Simulation summary

rev-vdW-DF2 gives the transition state for diffusion of C into the Ni/Si-terminated NiSi(010) surface (axes b < a < c, 1.7 C atoms/nm², between its most stable site on the surface and that up to 2.15 Å deep) (remark: the saddle leads to a state with a displaced host atom) a height of C above the clean surface's top atoms of -0.11 Å, a distance from C to the nearest Si of 1.84 Å, a distance from C to the nearest Ni of 1.90 Å and a Bader charge of C of -1.18 e.